Calculated properties

Calculations on a (130) slab of NdRhIn2 (space group Cmcm) with DFT-PBEsol yield a work function of 3.9 eV.
With DFT-r2SCAN, we obtain for a (11-23) slab of PdRhO2 delafossite a work function of 4.8 eV.
Calculations on a (310) slab of Nb8Mn (space group I4/mmm) with DFT-r2SCAN yield a work function of 3.6 eV.
With DFT-r2SCAN, we obtain for a (10-12) slab of La3Sb2S (space group P-3m1) a work function of 3.1 eV.
Calculations on a (210) slab of Zr4NbTe4 (space group I4/m) with r2SCAN+rVV10 yield a work function of 3.5 eV.
With DFT-PBEsol, we obtain for a (10-12) slab of HfZr2Rh3 (space group P-3m1) a work function of 4.0 eV.
Calculations on the (411) surface of RhAu8 (space group I4/mmm) with DFT-r2SCAN yield a work function of 5.2 eV.
With DFT-r2SCAN, we obtain for the (100) surface of Gd3Co2Ge4 (space group C2/m) a work function of 2.9 eV.
With DFT-r2SCAN, we obtain for a (010) slab of Sc2Ni2Si3 (space group Cmcm) (non-spin-polarized) a work function of 4.4 eV.
Calculations on a (01-12) slab of Ti3NbAl2 (space group P-3m1) with DFT-PBEsol yield a work function of 4.0 eV.
Calculations on the (102) surface of YPtCu (space group Pnma) with DFT-r2SCAN yield a work function of 3.4 eV.
With DFT-r2SCAN, we obtain for a (101) slab of Ta2Be (space group I4/mcm) a work function of 4.0 eV.